The (110) surface plane of Sc₂NiAg (P4/mmm, #123) (6.7 Å thick) was studied in HSE06, where its DOS within ~0.2 eV of EF equals 0.556 states/eV per atom. TaCrGaC (P3̄m1, #164) was studied in HISS, where its DOS within ~0.4 eV of EF equals 0.324 states/eV per atom.